Simulation summary

crystal, symmetry, theory, result
AlGa3N2Sb2, "R3m, No. 160", DFT-PBEsol, average volume per atom 17.5 Å3/atom
ScSeO, Cmce, r2SCAN+D3(BJ)-ATM, calculated band gap 0.00 eV
ThCr2Si2-type Co2SrSi2, -, BEEF-vdW, ΔEf -0.48 eV per atom
Al3Ga2N3P2, "R3m, No. 160", DFT-HSE06, average volume per atom 14.2 Å3/atom